Te2Se (#160), pressure: 1.5 GPa by r2SCAN+D3(BJ) -> average volume per atom 29.4 Å^3/atom
Sc3SeP2 (#71) by r²SCAN -> average volume per atom 19.3 Å^3/atom